Calculated properties

| crystal | symmetry | case | method | remark | result |
|---|---|---|---|---|---|
| Ga1 O3 Sc1 | C2/c | (100) surface, terminated by Ga over O, from the bulk band edges | HSE06 hybrid DFT | - | electron affinity 3.5 eV |
| TiP-type HfP | P63/mmc | (10-11) surface, ending in Hf over P | r2SCAN meta-GGA | - | E_vac − EF 3.4 eV |
| rhombohedral YOF | - | H interstitial defect, in the growth that favours it most | r2SCAN with HSE06 band edges | - | defect formation energy at the valence band maximum (q = +1) -1.81 eV; defect formation energy at the valence band maximum (q = -1) 5.96 eV |
| Cu2 Mg1 Sn1 Te4 | I-42m | antisite Cu on the Mg sublattice, in the growth that favours it most | r2SCAN+rVV10 with HSE06 band edges | - | defect formation energy at the valence band maximum (q = 0) 0.34 eV; defect formation energy at the valence band maximum (q = -1) 0.46 eV |
| In1 Na3 Se6 Tm2 | C2/m | Na vacancy, site 4g at 0 0.33 0 | r2SCAN+rVV10 with HSE06 band edges | further charges may be stable | unpaired electron count at charge 0 1; unpaired electron count at charge -1 0.00 |
| Ag4 Cd1 S7 Si2 | Cc | In substitutional on Cd, in the growth that favours it most | r2SCAN with HSE06 band edges | - | defect formation energy at the valence band maximum (q = +1) -0.61 eV; defect formation energy at the valence band maximum (q = -1) 2.82 eV |
| β-SrCN2 | R-3m | (01-12) surface, ending in N over SrC, from the bulk band edges | HSE06 hybrid DFT | - | electron affinity 0.8 eV |
| chalcopyrite MgSiP2 | I-42d | Al on Si's site, in the growth that favours it most | r2SCAN with HSE06 band edges | further charges may be stable | formation energy for EF in the middle of the band gap 0.75 eV |
| O4 Rb1 Re1 | I4_1/a | (101) surface, terminated by O over O, Re and O, from the bulk band edges | HSE06 hybrid DFT | - | ionization potential 9.8 eV |
| α-quartz GeO2 | - | F substitutional on O next to a Si substitutional on Ge | HSE06 hybrid DFT | F_O–Si_Ge(-1) has rearranged away from the named sites | transition level ε(+1/-1) measured from the VBM 4.46 eV; transition level ε(+1/-1) measured down from the CBM 1.01 eV |
| CaFe5O7 | Cmcm | (001) surface, ending in O over Fe, from the bulk band edges | r2SCAN+U | - | ionization potential 5.0 eV |
| Al3 Ru1 Sc2 | P6_3/mmc | (10-10) surface, terminated by Sc2Al over 2 Al | r2SCAN meta-GGA | - | shift of the outer Al atoms toward the vacuum, relative to the slab midplane 0.04 angstrom; shift of the outer Sc atoms toward the vacuum, relative to the slab midplane -0.16 angstrom |